DFT results

Compound; Symmetry; System; Method; Remark; E_form [eV atom⁻¹]
Ta₃Ti₅Si₈; Pmm2, orthorhombic; -; PET-OMat-S (machine-learned potential); -; -0.4
Hf₂ZrTi₂N₅; R3̄m, rhombohedral; -; DFT (PBE); doubtful: it includes the strain energy of another functional's geometry; -1.7
NbWMoS₆; Cm, monoclinic; nanosheet, 1-layer-thick film; rev-vdW-DF2; doubtful: it includes the strain energy of another functional's geometry; -1.0
CuNiSe2; P3m1; -; DFT (PBEsol); -; -0.1
GeSiO4; I41md; -; DFT (PBEsol); -; -2.3
Sr2ZrPbO6; Fm-3m; -; DFT (PBEsol); -; -2.5
In₆AlGaN₈; Cm, monoclinic; -; DFT (PBE); -; -0.1
GaAlP2; R3m; -; DFT (PBE); -; -0.5
ordered W₀.₇₅Mo₀.₂₅Se₂; Pm, monoclinic; -; DFT (r2SCAN); doubtful: it includes the strain energy of another functional's geometry; -0.5
In₄AlGaP₃As₃; Cm, monoclinic; -; DFT (r2SCAN); -; -0.4
RePtS2Te2; Imm2; -; DFT (PBEsol); -; -0.3
CoNiSi₂; P4/mmm, tetragonal; -; r2SCAN+rVV10; doubtful: it includes the strain energy of another functional's geometry; -0.3
LaB₂O₄Br; P1̄, triclinic; -; MACE-MPA-0 (machine-learned potential); -; -2.8
Ba₂MnCoO₆; P3̄m1, trigonal; -; DFT (PBEsol); doubtful; -2.2
ScTaGaAl; Pmm2, orthorhombic; -; DFT (PBEsol); -; -0.3
GaAlO3; R3m; -; DFT (LDA); doubtful: it includes the strain energy of another functional's geometry; -2.6